## ZrSnS4 [Pmc21], sheet, 1 layer
HSE06+D3 results
theoretical smallest direct gap: 1.844 eV

## Pb2SnSeTe2 [P3m1], (11-20) surface, 11.1 Å film
PBEsol results
ionization energy: 4.52 eV

## Au2 In1 [Cmc2<sub>1</sub>], Ge-for-In substitution (Ge<sub>In</sub>), site fraction 1/12
LDA results
remark: doubtful: it includes the strain energy of another functional's geometry
substitution energy: 1.37 eV

## As3 Ga1 In6 Sb4 [Cm]
r2SCAN results
volume: 31.3 Å³/atom

## Rh2Pt [I4/mmm], neutral Pt-on-Rh antisite, 27-atom cell
r2SCAN results
density of states within about 0.4 eV of the Fermi level: 1.484 states/eV per atom

## Hf1 In1 N1 Ti1 [P-3m1], (10-10) face, 8.2-Å-thick slab
HSE12 results
theoretical band gap: 0.00 eV

## V4Ni2P3 [Amm2], (010) surface, 5.2 Å film
MS0 results
remark: doubtful: it includes the strain energy of another functional's geometry
surface energy: 1.99 J/m2

## Bi2 Cu2 O2 S1 Se1 [P4mm], nanosheet, layer count 1
MACE-MPA-0+D3(BJ) (machine-learned potential) results
cleavage energy: 2.16 J/m2